Computed values

NaAlS2 in R-3m by vdW-DF2 -> directional harmonic mean hole mass ⟨1/mh*⟩⁻¹ 0.822 mₑ
RbNaO in F-43m by MVS (remark: doubtful) -> directional harmonic mean hole mass ⟨1/mh*⟩⁻¹ 3.508 mₑ
In2SiGeO7 in P21 by LMBJ (remark: doubtful) -> directional harmonic mean hole mass ⟨1/mh*⟩⁻¹ 3.140 mₑ
Sr2Ca2Cd2As2SbP in Cm by HISS+SOC -> directional harmonic mean hole mass ⟨1/mh*⟩⁻¹ 0.270 mₑ, SrCaCdAsSb–SrCaCdAsP mixing energy (Cmc21 endmembers as reference) 15.11 meV/atom
Pb7Se2Te5 in C2/m by rVV10 (remark: doubtful) -> directional harmonic mean hole mass ⟨1/mh*⟩⁻¹ 0.111 mₑ
Al2S2Se in I41md by PBEsol -> directional harmonic mean hole mass ⟨1/mh*⟩⁻¹ 1.834 mₑ, G_Hill 19.57 GPa, E_Hill 47.94 GPa, elastic stiffness c11 70.21 GPa, elastic stiffness c12 10.18 GPa
Rb2CaF4 in I4/mmm by r2SCAN (remark: doubtful) -> directional harmonic mean hole mass ⟨1/mh*⟩⁻¹ 5.423 mₑ
SnPtO4 in Fdd2 by MVS -> directional harmonic mean hole mass ⟨1/mh*⟩⁻¹ 2.285 mₑ
Hf2Ni2AlSb in I-42d by r2SCAN (remark: doubtful) -> directional harmonic mean hole mass ⟨1/mh*⟩⁻¹ 0.874 mₑ
In3Al2Ga2SbAs6 in Cm by r2SCAN -> directional harmonic mean hole mass ⟨1/mh*⟩⁻¹ 0.134 mₑ, ω_max(Γ) of the simulation cell 344.8 cm⁻¹, In3Ga4SbAs6–In3Al4SbAs6 mixing energy (Cm endmembers as reference) -1.648 meV/atom
Cu2TeF6 in P-31m by TASK -> directional harmonic mean hole mass ⟨1/mh*⟩⁻¹ 2.548 mₑ
FrLuO2 in P63/mmc by LDA -> directional harmonic mean hole mass ⟨1/mh*⟩⁻¹ 0.778 mₑ